First-principles data

Crystal & System & Functional & Remark & Electronic part (gas phase) of the Gibbs activation barrier at 25 °C [kJ/mol] & Continuum solvation component of the Gibbs free energy barrier at 25 °C [kJ/mol] & ZPE contribution to ΔG‡ at 25 °C [kJ/mol] & Thermal enthalpy part of the Gibbs energy barrier at 25 °C [kJ/mol] & −TΔS‡ at 25 °C [kJ/mol] \\
\hline
aqueous-phase Si–N bond breaking by NH₃ in silicon nitride modeled by the SiF₃-NHSiH₃ cluster & 3 further explicit waters, etchant at 1 mol/L, associative path & ωB97M-V/SMD//B3LYP-D4 & this method missed its lab check; ωB97M-V's Si-N barriers are far below those from measured etch rates & 4.5 & 51.3 & -5.9 & 0.3 & -1.5 \\